Within LDA on r²SCAN+rVV10 geometries, an isolated slab of 6 cation layers cleaved from bulk rutile TiO<sub>2</sub> (P42/mnm) along the (101) plane (2×1 cell, with 1 × (O replaced by 2 F) on each face per 50 Å² cell) (remark: not checked against measurements; these methods wrongly put other TiO2 phases below rutile) is found to have an energy relative to the bulk rutile (P42/mnm) phase and free HF and H2O at 0 K of 176.2 meV per cation.